PBE0-D4//rev-vdW-DF2 predicts that solid Hf(C5H4SiMe3)(C7H7) (C5H4SiMe3 has SMILES C[Si](C)(C)c1cc[cH-]c1, C7H7 has SMILES C1=CC=C[CH-]C=C1) (molecular crystal, space group P21/c, 4 formula units per primitive cell, hypothetical packing copied from the Zr analogue) (remark: the same calculation in rev-vdW-DF2 missed its lab check on differences between like compounds) has a static sublimation energy (no vibrations) of 101.8 kJ/mol, a sublimation enthalpy at 298 K of 96.2 kJ/mol and a D4 dispersion part of the static sublimation energy of 109.6 kJ/mol.
r2SCAN-D4//rev-vdW-DF2 predicts that the sublimation 1/2 Ga2(dmae)2(Me)4(s) → GaC6H16NO(g) (molecular crystal, space group Pna21, hypothetical packing copied from the In analogue) (remark: the same calculation in rev-vdW-DF2 missed its lab check on differences between like compounds) has a static sublimation energy (no vibrations) of 107.0 kJ/mol and a sublimation enthalpy at 298 K of 102.1 kJ/mol.